According to HSE06, In on Hf's site near the interface of amorphous HfO2 on amorphous InGa3Zn2O8 (0.4 Å into the amorphous HfO2 from interface 1, at a site bonded to 6 O) (remark: one site in one model; involves a charge at which the stack's own anions bond to each other; not converged with the cell's size; this method missed its lab check) has a transition level above valence band of amorphous InGa3Zn2O8 (+1/-1) of 1.79 eV, a transition level below conduction band of amorphous InGa3Zn2O8 (+1/-1) of 1.07 eV, a transition level above valence band of amorphous HfO2 (+1/-1) of 1.24 eV and a transition level below conduction band of amorphous HfO2 (+1/-1) of 4.32 eV.
At the HSE06 level, Sn on Ga's site near the interface of amorphous Al2O3 on amorphous InGa3Zn2O8 (0.7 Å into the amorphous InGa3Zn2O8 from interface 1, at a site bonded to 4 O) (remark: one site in one model; a metastable level; the glass itself may hold the carrier; includes a wider rearrangement of the stack; not converged with the cell's size; this method missed its lab check) shows a transition level above valence band of amorphous InGa3Zn2O8 (0/-1) of 2.28 eV, a transition level below conduction band of amorphous InGa3Zn2O8 (0/-1) of 0.58 eV, a transition level above valence band of amorphous Al2O3 (0/-1) of 2.03 eV and a transition level below conduction band of amorphous Al2O3 (0/-1) of 3.41 eV.